Formula; Case; Functional; Remark; Result
diamond-cubic germanium; substitutional gold, 1×10²⁰ cm⁻³ of defects in the -1 charge state, neglecting phonon-carrier scattering; r2SCAN + T-matrix and Boltzmann transport; "this method missed its lab check on dopants that give free carriers; rough, as its electronic state depends on the k-points; sensitive to a small gap between the defect's levels"; "mean phonon-defect scattering rate from the mass change alone (0.5 THz) 0.034 ns⁻¹; mean phonon-defect scattering rate from the mass change alone (1 THz) 0.81 ns⁻¹; mean phonon-defect scattering rate from the mass change alone (1.5 THz) 12 ns⁻¹; mean phonon-defect scattering rate from the mass change alone (2 THz) 66 ns⁻¹; mean phonon-defect scattering rate from the mass change alone (3 THz) 24 ns⁻¹; mean phonon-defect scattering rate from the mass change alone (4 THz) 9.8 ns⁻¹"
cubic aluminum antimonide; boron-on-aluminum substitution, defect conc. 1E20/cm³, charge 0; r2SCAN + T-matrix and Boltzmann transport; this method missed its lab check; "mean phonon-defect scattering rate from the mass change alone (0.5 THz) 0.0012 ns⁻¹; mean phonon-defect scattering rate from the mass change alone (1 THz) 0.023 ns⁻¹; mean phonon-defect scattering rate from the mass change alone (1.5 THz) 0.21 ns⁻¹; mean phonon-defect scattering rate from the mass change alone (2 THz) 1.1 ns⁻¹; mean phonon-defect scattering rate from the mass change alone (3 THz) 1.9 ns⁻¹"